initially clean Cu(111) surface with Br at a coverage of 1.5 × 10¹⁴ cm⁻², recoil ejection of CuBr from the surface, kick along the outward normal to the group CuBr as a whole with ligands that it shared with its neighbours, which has 9 Cu-Cu and 2 Br-Cu bonds to the surface and whose Cu lies 2.02 Å below the highest atom, 0.66 nm² cell at 0 K, one trajectory after a recoil of 5.29 eV by r2SCAN molecular dynamics -> magnetisation integrated within the CuBr group's atomic spheres at t = 21.85 fs 0.00 μB, magnetisation integrated within the CuBr group's atomic spheres at t = 43.33 fs 0.00 μB, magnetisation integrated within the CuBr group's atomic spheres at t = 65.67 fs 0.00 μB, magnetisation integrated within the CuBr group's atomic spheres at t = 90.84 fs 0.00 μB, magnetisation integrated within the CuBr group's atomic spheres at t = 120.77 fs 0.00 μB, magnetisation integrated within the CuBr group's atomic spheres at t = 163.38 fs 0.00 μB